When the reaction Rh(C2H4)2(Cp)* → Rh(C2H4)(Cp)* + C2H4* on Rh(100) is calculated with harmonic transition-state theory on optB88-vdW//rev-vdW-DF2 (remark: the same calculation in rev-vdW-DF2 missed its lab check on barriers; an earlier saddle may be higher), the log10 of the reaction probability per incident gas molecule at 300 °C is 0.0.

When a SiCl<sub>3</sub>I surface species on NiSi(010) with Ni and Si in the outermost layer (axis lengths b < a < c) is calculated with detailed balance with unit sticking on rev-vdW-DF2 (remark: this method missed its lab check on binding energies), the log10(k<sub>d</sub>/s⁻¹) for desorption at 200 °C is 10.6, the log10(k<sub>d</sub>/s⁻¹) for desorption at 300 °C is 11.6 and the log10(k<sub>d</sub>/s⁻¹) for desorption at 400 °C is 12.2.

When O-site Cl in amorphous In-Zn mixed oxide ([In]:[Zn] = 5:1) (at an O site originally bonded to In at 2.04 Å, In at 2.07 Å, In at 2.11 Å) is calculated with HSE06 (remark: a learned potential made the glass; not checked against measurements; one site in one model; one of its charges may have a lower form; it settled at another place or with other bonds), the E<sub>c</sub> − ε(+/-) is -2.14 eV.

We ran RPBE ΔSCF on r²SCAN+rVV10 geometries on a C atom (in a molecule with no bond to the surface; bonded to H, 2 C and Pt; one of 4 alike) of intact adsorbed Pt(MeCp)Me3 on clean (110)-oriented NiAl surface (coverage 1.08 per nm²) (remark: not checked against measurements) and found that its core-level C 1s binding-energy shift (relative to C bonded to H, 2 C and Pt in gaseous Pt(MeCp)Me3, a mean over 4 such atoms, after adding the adsorbate-free surface's work function) is -0.84 eV.